{"formula": "cubic diamond (carbon)", "case": "Ga_C, charge 0, spin 1/2, about C3v symmetry, nucleus: C with 4 C at 1.53 to 1.54 Å, 3.72 Å from the atom with the most spin, mean of 3 alike", "xc": "PBEsol on HSE06 geometries", "isotropic ¹³C hyperfine coupling constant [MHz]": 2.60, "¹³C anisotropic hyperfine parameter b (A∥ = a + 2b) [MHz]": 1.38, "atomic spin population (Voronoi partitioning) [electrons]": 0.009}
{"formula": "4H-silicon carbide", "case": "Si_C–C_Si, 4H polytype, charge +1, spin 1/2, on the hexagonal site of C and the quasi-cubic site of Si, about Cs symmetry, nucleus: C with 3 C at 1.64 to 1.65 Å and 1 Si at 1.84 Å, part of the defect, 1.84 Å from the atom with the most spin", "xc": "PBEsol on HSE06 geometries", "isotropic ¹³C hyperfine coupling constant [MHz]": -4.06, "¹³C anisotropic hyperfine parameter b (A∥ = a + 2b) [MHz]": 0.75, "atomic spin population (Voronoi partitioning) [electrons]": 0.003}